Computed values

Compound & Case & Theory & Remark & Quadrupole coupling eQVzz/h of ²⁷Al [MHz] & Field-gradient asymmetry η & Net spin on the atom (in its Voronoi cell) [electrons] & Net s spin on the atom (in its PAW sphere) [electrons] & Net p spin on the atom (in its PAW sphere) [electrons] & Net d spin on the atom (in its PAW sphere) [electrons] \\
\hline
w-aluminium nitride & Mg–Zn defect pair (Mg_Al–Zn_Al), charge +1, spin 3/2, about C1 symmetry, nucleus: Al with 4 N at 1.87 to 1.91 Å, 1.91 Å from the atom with the most spin, mean of 2 alike & HSE06 & the ground state is unsure & 5.48 & 0.49 & -0.004 & -0.003 & -0.005 & 0.004 \\